DFT results

## adsorbed CH3CH2CH3 on Al-terminated Ni2Al3(10-11)
detailed balance with unit sticking on optB88-vdW//rev-vdW-DF2 results
remark: the same calculation in rev-vdW-DF2 missed its lab check on binding energies
log10(k_des/s⁻¹) at 200 °C: 11.2
log10(k_des/s⁻¹) at 300 °C: 11.8
log10(k_des/s⁻¹) at 400 °C: 12.1

## AlCl2I adsorbed on Al-terminated D023-ZrAl3(110)
detailed balance with unit sticking on r²SCAN+rVV10//rev-vdW-DF2 results
remark: the same calculation in rev-vdW-DF2 missed its lab check on binding energies
log10(k_des/s⁻¹) at 200 °C: -8.2
log10(k_des/s⁻¹) at 300 °C: -3.8
log10(k_des/s⁻¹) at 400 °C: -0.8